{"compound": "the reaction HCHO* → HCO* + H* on Ru(0001) precovered with 1.9 (MeCp) per nm²", "system": "1.59 nm² cell", "method": "r2SCAN+rVV10//rev-vdW-DF2", "remark": "the same calculation in rev-vdW-DF2 missed its lab check on clean surfaces' barriers; an adsorbed state may be short-lived", "activation barrier for the back reaction starting from separately adsorbed products [eV]": 0.70}
{"compound": "rearranged amorphous Al2O3 with F", "system": "one impact of a neutral 50 eV Ar atom, normal incidence (polar angle 0°), impact parameter 0.1 Å to the highest atom (F), 0.07 Å to F 1.3 Å above the top and 0.98 Å to Al at the top, slab temperature 0 K, at the force maximum on the projectile", "method": "RPBE on r2SCAN geometries", "remark": "not checked against measurements; one trajectory, not a mean; a learned potential made the glass", "potential energy with respect to the substrate at rest and the projectile at infinite separation [eV]": 19.60}